DFT results

a free-standing (-111) film of 6 cation layers cut from monoclinic (P21/c) Hf0.5Zr0.5O2, Hf and Zr in alternate planes, bare, doped with 2 La for Hf and 1 O vacancy per 44 Å² cell, dopants in the second cation layer / LDA on r²SCAN+rVV10 geometries (remark: the same calculation in r2SCAN+rVV10 missed its lab check; includes a move of the O vacancy to the surface) / seg. energy w.r.t. mid-film (negative means favorable) -0.465 eV per La
vacuum-separated HfO<sub>2</sub> (001) slab containing 6 cation layers and constructed from the monoclinic structure (space group P21/c), 2×1 cell, bare, doped with 2 La for Hf and 1 O vacancy per 53 Å² cell, dopants in the second cation layer / r²SCAN+rVV10 (remark: this method missed its lab check; the doped film is only metastable with the dopants in the middle) / seg. energy w.r.t. mid-film (negative means favorable) -0.464 eV per La